[r²SCAN+U] monoclinic Ca2FeO6Pt (space group C2/m, #12): elastic constant (C44) = 45.4 GPa, elastic constant (C55) = 83.4 GPa, elastic constant (C66) = 34.0 GPa, elastic constant (C15) = -6.8 GPa, elastic constant (C25) = -15.3 GPa, elastic constant (C35) = -12.6 GPa
[r²SCAN+rVV10] orthorhombic BiLaSb (space group Cmce, #64): unscreened plasma energy of free electrons = 3.85 eV, least unscreened plasma energy over polarisations = 0.98 eV, lowest plasmon = 13.93 eV, sunlight absorbed by an opaque piece = 45 %, daylight through a 10 nm film = 35 %, width of hyperbolic range = 1.09 eV
[r²SCAN+U] Tl2PuBr6 (space group P21/c): nearest neighbours (Pu–Br) = 2.76 Å, nearest neighbours (Tl–Br) = 3.34 Å
[r²SCAN] LaGaAl (space group Pnma): mean Bader charge (La) = 1.27 e, mean Bader charge (Ga) = -1.63 e, mean Bader charge (Al) = 0.36 e